First-principles data

Calculations on bis(diethylamino)silane adsorbed on a-SiO2 (4.1 OH/nm²) (1.45 nm² of surface per supercell) with transition-state theory on ωB97M-V//r2SCAN+rVV10 (remark: not checked against measurements; one patch of a glass that a learned potential made; the reference surface relaxed to a lower form; the slab has a lower form) yield an Arrhenius parameter E_a of molecular desorption at 250 °C of 1.07 eV, a lg(k_des/s⁻¹), molecular desorption, T = 150 °C of 6.8, a lg(k_des/s⁻¹), molecular desorption, T = 250 °C of 9.3, a lg(k_des/s⁻¹), molecular desorption, T = 350 °C of 10.9 and a lg(k_des/s⁻¹), molecular desorption, T = 450 °C of 12.1.